DFT results

## LaAuSe2 (space group Pnnm), -4.5% biaxial strain in the (010) plane
optB88-vdW results
E_strain: 12.24 meV/atom
mean in-plane normal stress in the tension-positive convention: -1.574 GPa

## PbSnTe₂ (space group No. 160), ε = +2.4% along [11̄00], all other strain components zero
CHGNet 0.3.0 (machine-learned potential) results
E_strain: -0.310 meV/atom
axial stress under uniaxial loading (tensile positive): 0.244 GPa

## B₂O₆SnTi (space group No. 148), biaxially strained by +1.6% in the (112̄0) plane
MACE-MPA-0 (machine-learned potential) results
E_strain: 3.555 meV/atom
mean in-plane normal stress in the tension-positive convention: 3.050 GPa

## antimonselite (Sb₂Se₃), +2% uniaxial strain parallel to [001]
rVV10 results
E_strain: 1.144 meV/atom
axial stress under uniaxial loading (tensile positive): 0.623 GPa